At the ωB97M-V//ωB97X-D3(BJ) level, the gas-phase oxidative addition of H2O to Ir(Me-amd)(CO)2 to give IrH(Me-amd)(OH)(CO)2 (Me-amd: N,N'-dimethylacetamidinate) (remark: this method missed its lab check on transition metals' reaction enthalpies) shows a heat of reaction ΔH at 298 K of 18.5 kJ mol⁻¹, a ΔrG(100 °C, 1 bar) of 78.3 kJ mol⁻¹, a ΔrG(200 °C, 1 bar) of 93.7 kJ mol⁻¹, a ΔrG(300 °C, 1 bar) of 108.7 kJ mol⁻¹ and a ΔrG(400 °C, 1 bar) of 123.5 kJ mol⁻¹.
According to PW6B95-D3(BJ)//ωB97X-D3(BJ), MoHCl4 + AlH3 → MoH2Cl3 + AlH2Cl (gas-phase ligand exchange) (remark: not checked against measurements) has a heat of reaction ΔH at 298 K of -109.0 kJ mol⁻¹.
According to PBE0-D3(BJ)//ωB97X-D3(BJ), the gas-phase abstraction Sc(Me-amd)Cp2 + CH3 → Sc(CH3NC(CH2)NCH3)Cp2 + CH4 (Me-amd: N,N'-dimethylacetamidinate) (remark: the same calculation in ωB97M-V missed its lab check on transition metals' reaction enthalpies) has a heat of reaction ΔH at 298 K of -38.4 kJ mol⁻¹.
According to PBE0-D3(BJ)//ωB97X-D3(BJ), IrH(CO)4 + Zn(C2H5)2 → Ir(C2H5)(CO)4 + ZnH(C2H5) (gas-phase ligand exchange) (remark: not checked against measurements) has a heat of reaction ΔH at 298 K of 44.3 kJ mol⁻¹.
At the r²SCAN-D4//ωB97X-D3(BJ) level, the gas-phase proton-transfer reaction Ga(C2H5)2Cl + HCl → Ga(C2H5)Cl2 + C2H6 shows a heat of reaction ΔH at 298 K of -134.8 kJ mol⁻¹.
At the r²SCAN-D4//ωB97X-D3(BJ) level, the gas-phase proton-transfer reaction Nb(CH3O)5 + HI → Nb(CH3O)4I + CH3OH (remark: the same calculation in ωB97M-V missed its lab check on transition metals' reaction enthalpies) shows a heat of reaction ΔH at 298 K of -27.7 kJ mol⁻¹.
At the PW6B95-D3(BJ)//ωB97X-D3(BJ) level, the gas-phase proton-transfer reaction BBr3 + CH3CH2OH → BBr2OCH2CH3 + HBr shows a heat of reaction ΔH at 298 K of -81.8 kJ mol⁻¹.
At the ωB97M-V//ωB97X-D3(BJ) level, the gas-phase abstraction reaction of CoH(PF3)4 with CH3 to give Co(PF3)4 and CH4 (remark: this method missed its lab check on transition metals' reaction enthalpies) shows a heat of reaction ΔH at 298 K of -158.0 kJ mol⁻¹, a ΔrG(100 °C, 1 bar) of -162.6 kJ mol⁻¹, a ΔrG(200 °C, 1 bar) of -163.3 kJ mol⁻¹, a ΔrG(300 °C, 1 bar) of -163.6 kJ mol⁻¹ and a ΔrG(400 °C, 1 bar) of -163.7 kJ mol⁻¹.
At the PBE0-D3(BJ)//ωB97X-D3(BJ) level, the gas-phase abstraction MoI4 + CH3 → MoI3 + CH3I (remark: the same calculation in ωB97M-V missed its lab check on transition metals' reaction enthalpies) shows a heat of reaction ΔH at 298 K of -10.5 kJ mol⁻¹.
According to r²SCAN-D4//ωB97X-D3(BJ), the insertion NbF5(g) + SiHCl(g) → Nb(SiHClF)F4(g) (remark: the same calculation in ωB97M-V missed its lab check on transition metals' reaction enthalpies) has a heat of reaction ΔH at 298 K of -171.3 kJ mol⁻¹.
According to PBE0-D3(BJ)//ωB97X-D3(BJ), the gas-phase ligand exchange SnCl2 + Al(N(CH3)2)3 → Sn(N(CH3)2)Cl + Al(N(CH3)2)2Cl (remark: not checked against measurements) has a heat of reaction ΔH at 298 K of -10.8 kJ mol⁻¹.
According to r²SCAN-D4//ωB97X-D3(BJ), the gas-phase metathesis of Nb(CH3O)5 with SiH3N(CH3)2 to form Nb(N(CH3)2)(CH3O)4 and SiH3OCH3 (remark: not checked against measurements) has a heat of reaction ΔH at 298 K of 8.2 kJ mol⁻¹.